Within rVV10, Mo_Bi in rhombohedral GeBi2Te4 [R-3m] (1-in-8 replacement) is found to have a calculated widest gap near the Fermi level of 0.217 eV and a calculated gap between filled and empty levels of 0.217 eV. Experimentally, undoped GeBi2Te4 (R-3m) has a band gap of 0.2 eV (0 K).

Cr substituting for Sn in Ag2CdSnSSe3 [Cm] (1 in 4) was studied in HSEsol, where its calculated widest gap near the Fermi level equals 0.746 eV, its calculated gap between filled and empty levels equals 0.746 eV, its net spin moment of the cell equals 2 μB and its largest spin moment on one atom equals 2.502 μB.

Neutral H_i in tetragonal Ag2GaAlO4 [I-4] (32 atoms/cell) was studied in hybrid DFT (HSE06), where its calculated widest gap near the Fermi level equals 1.682 eV and its calculated gap between filled and empty levels equals 0.000 eV.

Within hybrid DFT (HSE06), I_S (next to 3 Cd and 1 Mn) in tetragonal Cd4MnS5 [I-4] (1-in-15 replacement) (remark: doubtful: the moment doesn't fit the electron count, so bands are partly filled on this k-mesh) is found to have a calculated widest gap near the Fermi level of 1.836 eV, a calculated gap between filled and empty levels of 0.000 eV, a net spin moment of the cell of 14.25 μB and a largest spin moment on one atom of 4.448 μB.

Within HISS, orthorhombic K2CuNbS4 [Fddd] is found to have a calculated widest gap near the Fermi level of 3.385 eV and a calculated gap between filled and empty levels of 3.385 eV.

Within r²SCAN+D3(BJ), Hf3PtS4Se4 [Cm] is found to have a calculated widest gap near the Fermi level of 0.909 eV and a calculated gap between filled and empty levels of 0.909 eV.

Within r²SCAN+rVV10, neutral V_Zn (site 3 of 4) in orthorhombic Zn7Se6Te [Imm2] (28 atoms/cell) is found to have a calculated widest gap near the Fermi level of 1.278 eV and a calculated gap between filled and empty levels of 0.000 eV.

triclinic Cd2Hg2STe3 [P1] was studied in hybrid DFT (HSE06), where its calculated widest gap near the Fermi level equals 0.329 eV and its calculated gap between filled and empty levels equals 0.329 eV.

Within DD-r²SCANH, Ca substituting for Sr in BaSrBiAt [R3m] (1 in 7) is found to have a calculated widest gap near the Fermi level of 1.920 eV and a calculated gap between filled and empty levels of 1.920 eV.

Neutral V_Sn in monoclinic Pb3SnS4 [P21/m] (32 atoms/cell) was studied in DSH, where its calculated widest gap near the Fermi level equals 0.559 eV and its calculated gap between filled and empty levels equals 0.559 eV.

Neutral V_Sb (site 2 of 2) in orthorhombic Al3PAsSb [C222] (72 atoms/cell) was studied in DFT (r2SCAN), where its calculated widest gap near the Fermi level equals 1.160 eV and its calculated gap between filled and empty levels equals 0.000 eV.

Within DD-r²SCANH, rhombohedral NaCrSe2 [R3m] is found to have a calculated widest gap near the Fermi level of 1.333 eV, a calculated gap between filled and empty levels of 1.333 eV and a largest spin moment on one atom of 3.219 μB. Experiment gives NaCrSe2 (R-3m) an ordered moment of 2.3 μB (for Cr, neutron diffraction).